Calculated properties

We ran HISS on a Si dangling bond (backed by three Si) with added SH near the Al2O3/Si(001) interface (0.9 Å below the upper Al2O3/Si(001) interface (interface 1), in the Si) (remark: one site in one model; the site was built around H, so may be tight; a lower structure may be missing; the passivant also bonds to other atoms; not checked against measurements) and found that its passivation reaction energy (negative if exothermic) exchanging atoms with orthorhombic S8 and H2 molecules (Fermi level at mid-gap of Si) is -0.47 eV and its reaction energy ΔE of defect + H2S → passivated defect + 1/2 H2 (Fermi level at Si midgap, negative when exothermic) is 0.03 eV.